Relaxed structures from a DFT study of a free-standing (100) film of 6 cation layers cut from β (C2/m) Ga2O3; indexed on a 12.2 × 3.0 × 5.8 Å cell, 2×1 cell, bare, doped with 1 In for Ga per 35 Å² cell

They can include metastable forms, forms that only their symmetry keeps from distorting, and reference structures, such as a clean host or a free molecule. Many lattices were held, and may come from another functional. Learned potentials proposed many of the starting structures, and made any amorphous part.

A film (23 Ga, 1 In and 36 O atoms), relaxed in r2SCAN+rVV10:
60
Lattice="6.0842 0 0 0 5.8131 0 0 0 30" pbc="T T F"
O 1.518 1.638 6.978
O 4.56 1.638 6.978
O 1.518 4.148 6.995
O 4.56 4.148 6.995
Ga 3.039 2.891 7.247
Ga 6.081 2.891 7.247
Ga 1.518 5.804 7.86
Ga 4.56 5.804 7.86
O 3.039 0 8.926
O 6.081 0 8.926
O 3.039 2.869 9.143
O 6.081 2.869 9.143
Ga 1.518 2.901 10.167
Ga 4.56 2.901 10.167
Ga 3.039 5.721 10.878
Ga 6.081 5.722 10.877
O 1.517 4.518 11.017
O 4.56 4.518 11.017
O 1.517 1.28 11.073
O 4.56 1.28 11.073
O 3.038 0.12 12.905
O 6.08 0.121 12.905
O 3.038 2.718 12.965
O 6.08 2.718 12.967
Ga 1.518 1.496 13.08
Ga 4.559 1.496 13.08
Ga 3.038 4.327 13.854
Ga 6.08 4.328 13.854
O 1.517 4.359 14.895
O 4.559 4.358 14.895
O 1.518 1.384 15.009
O 4.558 1.384 15.009
Ga 6.08 1.42 16.047
Ga 3.038 1.414 16.053
Ga 1.52 4.25 16.824
Ga 4.556 4.25 16.824
O 3.038 3.024 16.937
O 6.08 3.026 16.942
O 3.038 5.621 17.003
O 6.08 5.624 16.995
O 1.518 4.463 18.832
O 4.558 4.463 18.832
O 1.521 1.216 18.893
O 4.556 1.216 18.893
Ga 3.038 0.013 19.049
Ga 6.081 0.019 19.013
Ga 1.516 2.838 19.734
Ga 4.559 2.838 19.734
O 3.038 2.878 20.741
O 6.08 2.864 20.775
O 6.081 5.729 20.948
O 3.039 5.744 21.036
Ga 1.479 5.744 22.056
Ga 4.598 5.744 22.056
Ga 6.08 2.846 22.681
In 3.038 2.843 22.848
O 1.401 1.523 23.004
O 4.675 1.523 23.004
O 1.403 4.163 23.022
O 4.674 4.163 23.022

A film (23 Ga, 1 In and 36 O atoms), relaxed in r2SCAN+rVV10:
60
Lattice="6.0842 0 0 0 5.8131 0 0 0 30.1" pbc="T T F"
O 1.526 1.621 6.989
O 4.568 1.621 6.989
O 1.526 4.13 7.007
O 4.568 4.13 7.007
Ga 0.005 2.873 7.259
Ga 3.047 2.873 7.259
Ga 1.525 5.787 7.87
Ga 4.568 5.787 7.87
O 0.005 5.797 8.936
O 3.047 5.797 8.935
O 0.005 2.854 9.155
O 3.047 2.854 9.155
Ga 1.526 2.889 10.178
Ga 4.568 2.889 10.178
Ga 0.004 5.708 10.886
Ga 3.046 5.709 10.885
O 1.526 4.506 11.027
O 4.567 4.506 11.027
O 1.526 1.266 11.08
O 4.567 1.266 11.08
O 0.004 0.108 12.913
O 3.046 0.111 12.912
O 0.004 2.707 12.967
O 3.046 2.708 12.977
Ga 1.523 1.485 13.084
Ga 4.568 1.485 13.084
Ga 0.004 4.313 13.862
Ga 3.046 4.32 13.863
O 1.525 4.348 14.902
O 4.568 4.348 14.902
O 1.521 1.375 15.013
O 4.572 1.375 15.013
Ga 3.046 1.412 16.036
Ga 0.004 1.397 16.062
Ga 1.517 4.228 16.833
Ga 4.576 4.228 16.834
O 0.005 3.026 16.903
O 3.047 3.009 16.967
O 0.005 5.623 17.036
O 3.047 5.598 16.962
O 1.44 4.432 18.884
O 4.656 4.432 18.884
O 1.415 1.321 18.963
O 4.682 1.321 18.963
Ga 0.006 0.029 19.103
In 3.048 0.046 19.143
Ga 1.489 2.88 19.888
Ga 4.608 2.88 19.888
O 3.049 2.91 20.876
O 0.006 2.939 20.958
O 0.008 5.785 21.122
O 3.05 5.78 21.246
Ga 1.503 5.796 22.244
Ga 4.597 5.796 22.244
Ga 0.007 2.9 22.849
Ga 3.049 2.899 22.8
O 1.524 1.647 23.085
O 4.575 1.647 23.086
O 1.525 4.144 23.111
O 4.573 4.144 23.111

A film (23 Ga, 1 In and 36 O atoms), relaxed in r2SCAN+rVV10:
60
Lattice="6.0842 0 0 0 5.8131 0 0 0 30.1" pbc="T T F"
O 1.516 1.63 6.994
O 4.558 1.635 6.996
O 1.516 4.142 7.003
O 4.558 4.144 7.018
Ga 3.034 2.886 7.261
Ga 6.081 2.886 7.261
Ga 1.516 5.794 7.875
Ga 4.558 5.803 7.879
O 3.035 5.806 8.941
O 6.08 5.806 8.941
O 0.003 2.865 9.157
O 3.029 2.865 9.157
Ga 1.516 2.887 10.196
Ga 4.558 2.903 10.158
Ga 0.003 5.708 10.895
Ga 3.029 5.708 10.895
O 4.558 1.256 11.034
O 1.516 4.524 10.996
O 1.516 1.284 11.126
O 4.558 4.504 11.058
O 0.079 0.093 12.974
O 2.953 0.093 12.974
O 0.109 2.817 13.057
O 2.923 2.817 13.056
Ga 1.516 1.503 13.175
In 4.558 1.53 13.196
Ga 0.032 4.368 14.015
Ga 3.002 4.368 14.015
O 4.559 4.38 15.021
O 1.517 4.422 15.099
O 1.515 1.426 15.161
O 4.557 1.405 15.282
Ga 0.019 1.456 16.256
Ga 3.01 1.456 16.256
Ga 1.517 4.293 17.02
Ga 4.559 4.291 16.983
O 3.034 3.073 17.124
O 6.083 3.073 17.124
O 0 5.654 17.187
O 3.034 5.654 17.187
O 1.517 4.5 19.026
O 4.559 4.499 19.008
O 1.518 1.259 19.061
O 4.56 1.257 19.067
Ga 3.042 0.051 19.214
Ga 6.079 0.051 19.214
Ga 1.518 2.872 19.92
Ga 4.56 2.877 19.91
O 3.042 2.907 20.94
O 6.079 2.907 20.94
O 3.04 5.779 21.162
O 6.081 5.779 21.162
Ga 1.518 5.789 22.226
Ga 4.561 5.79 22.228
Ga 3.04 2.889 22.835
Ga 6.081 2.889 22.835
O 1.518 1.632 23.088
O 4.56 1.632 23.091
O 1.518 4.141 23.105
O 4.561 4.142 23.106
